First-principles data

Ga10Sc11 (#139); r²SCAN; intermediate principal plasma energy normalized to the largest 1; flat-surface solar absorptance 41 %; light transmittance τ_v of a layer of thickness 10 nm under daylight illumination 30 %; localised surface plasmon Q factor (−ε_1/ε_2) for 633 nm light 0.34; optical reflectance for 633 nm light 59 %; polarization contrast in reflectance at 633 nm 7 points
K2SO3 (P-3m1); r²SCAN; ρ_calc 2.47 g/cm³; decomposition energy (negative if stable) 86 meV atom⁻¹; E_coh 4.06 eV per atom
Ni2La3Si3 (#63); r²SCAN; incompressibility 65 GPa
Pd8LiSb2 (#71); r²SCAN; average volume per atom 16.2 Å³/atom